First-principles data

Task: estimate the r²SCAN result for Bi<sub>Ge</sub> (site 2 of 2) in SnGeSiN<sub>4</sub> (space group Pm, no. 6) (1 in 4) (remark: doubtful: it includes the strain energy of another functional's geometry).
Answer: energy of substitution 3.3 eV

Task: estimate the GGA-PBEsol result for the (010) facet of antimony(III) phosphate (SbPO<sub>4</sub>) (space group P2<sub>1</sub>/m, no. 11) (10.9 Å film).
Answer: EA 3.3 eV